Crystal & Symmetry & Theory & Phonon contribution to the c-axis resistivity at 300 K [μΩ-cm] & Electron-phonon coupling constant λ & Average distance an electron travels between collisions at 300 K [nm] \\
\hline
Pt3Rh & P-6m2 & PBEsol & 27.88 & 0.562 & 3.283 \\